Calculated properties

compound, case, method, remark, segregation energy from the film's middle (negative if favorable) [eV per Mg]
vacuum-separated HfO₂ (101) slab containing 6 cation planes and constructed from the tetragonal structure (space group P42/nmc), "indexing cell: 3.6 × 3.6 × 5.2 Å, surfaces: bare, defects per 45 Å² cell: 1 Mg_Hf and 1 V_O, dopant position: outermost cation layer", r2SCAN on r2SCAN+rVV10 geometries, the same calculation in r2SCAN+rVV10 missed its lab check; includes the doped film's leaving its phase; includes the doped film's leaving its phase with the dopants in the middle, -0.870